DFT results

| Crystal | Space group | Case | Functional | Specific surface energy [J/m^2] |
|---|---|---|---|---|
| AgCa3Cu (10-1) surface | P21/m, no. 11 | - | r²SCAN | 0.62 |
| calcium tetraboride (CaB4) | P4/mbm, no. 127 | (110) slab | r²SCAN+rVV10 | 2.40 |
| As2Be2Sr (102) surface | I4/mmm, no. 139 | - | r²SCAN+rVV10 | 0.72 |
| FeGaO4 (10-2) surface | P21/c, no. 14 | - | r²SCAN | 1.36 |
| Pt3Te2 | R32 | (11-20) surface | r²SCAN | 0.78 |
| Hf2Si2Ti (111) surface | P4/mbm, no. 127 | - | r²SCAN | 2.24 |
| dicobalt boride (Co2B) | I4/mcm, no. 140 | (101) slab | r²SCAN | 2.79 |
| neodymium hexaboride (NdB6) | Pm-3m, no. 221 | (211) slab | r²SCAN | 2.05 |